Calculated properties

HfZrO4 in #2, Er atom occupying a Hf lattice site (ErHf), an ordered alloy by r2SCAN meta-GGA => unpaired electron count excluding 4f shells at charge +1 0.0, unpaired electron count excluding 4f shells at charge 0 1, unpaired electron count excluding 4f shells at charge -1 0.0